At the HSE06 level, AlYbPO [Pmc2₁] shows a computed band gap of 1.51 eV.
At the HSE06 level, GdRbFr₂F₆ [Fm3̄m] shows a computed band gap of 7.53 eV.
According to r²SCAN, SnGaNi₄ [Pmc2₁] has a computed band gap of 0.00 eV.
According to HSE06, CuAu2AlTe4 [I-42m] has a computed band gap of 0.00 eV.
According to r²SCAN, Fe₃Zr [R3̄m] has a computed band gap of 0.00 eV.
According to HSE06, SnCa₃Se₄ [P4/mmm] has a computed band gap of 0.65 eV.
According to HSE06, MnCe₂K₂Se₆ [C2/m] has a computed band gap of 1.41 eV.
At the r²SCAN level, Sn₅Zn₂Sr₅ [C2/m] shows a computed band gap of 0.00 eV.
According to HSE06, InSrBr₂Cl [P2₁/m] has a computed band gap of 3.54 eV.
According to r²SCAN, Ba3CePu2O9 [P-3m1] has a computed band gap of 0.57 eV.
According to HSE06, ULi₅Se₅ [C2/m] has a computed band gap of 1.93 eV.
According to HSE06, GdCl₄ [C2/m] has a computed band gap of 4.68 eV.
According to r2SCAN+rVV10, BaTeSe2 [P2/m] has a computed band gap of 0.39 eV.
According to HSE06, C22H20F12HgN4P2 [P-1] has a computed band gap of 4.75 eV.
At the HSE06 level, Ruddlesden-Popper ZrBa₂O₄ [I4/mmm] shows a computed band gap of 4.61 eV.
At the r²SCAN level, Ru4Ir5 [I4/mmm] shows a computed band gap of 0.00 eV.
According to HSE06, BaMn₂CmO₅ [P4/mmm] has a computed band gap of 0.00 eV.
According to r²SCAN, Ba3Ga2HfO8 [P-3m1] has a computed band gap of 4.52 eV.
At the HSE06 level, WCaBO₅ [C2/c] shows a computed band gap of 1.25 eV.
According to HSE06, CuCaTeO₅ [C2/c] has a computed band gap of 3.48 eV.
According to HSE06, Rb2CN2 [C2/m] has a computed band gap of 4.17 eV.
At the HSE06 level, Cu₂Sr₃O₅ [Immm] shows a computed band gap of 2.85 eV.
At the HSE06 level, NbMn₂S₆ [C2/m] shows a computed band gap of 0.00 eV.
At the HSE06 level, EuSbO₂Br [Cmcm] shows a computed band gap of 2.32 eV.